Simulation summary

CsLiLa2Se4 in Cmcm
functional: HSE06
theoretical electronic band gap: 2.43 eV

Mn<sub>2</sub>Fe<sub>5</sub>SiB<sub>2</sub> in P4/mbm
functional: r²SCAN
per-atom electron population of the occupied Mn(3d) states: 5.6
occupied Mn 3d band centre relative to E<sub>F</sub>: -3.22 eV
per-atom electron population of the occupied Fe(3d) states: 6.9
occupied Fe 3d band centre relative to E<sub>F</sub>: -2.58 eV
per-atom electron population of the occupied Si(3p) states: 3.0
occupied Si 3p band centre relative to E<sub>F</sub>: -4.94 eV